Calculated properties

Si vacancy near the interface of SiO2 on Si(001) under 1.5% biaxial tension, 7.6 Å into the Si from interface 1, at a site bonded to 4 Si by HSE06 (remark: one site in one model; this method missed its lab check) → vertical level above valence band of Si (charge +1 to 0) 0.23 eV, relaxation energy after the vertical transition (charge +1 to 0) 0.14 eV, vertical level above valence band of Si (charge 0 to +1) -0.34 eV, relaxation energy after the vertical transition (charge 0 to +1) 0.43 eV, mass-weighted displacement ΔQ between the charge states (+1/0) 6.1 amu^½ Å